Within PBEsol, randomly placed Mo atoms on Ni sites in NiAl (space group Pm-3m) (11.8 per 100 lattice sites, or 24% of the Ni sites) is found to have a density ρ of 6.23 g/cm3 and a volumetric strain with respect to the ideal crystal with an equal number of sites (error bar of at least 0.5 percentage points) of 7.8 %.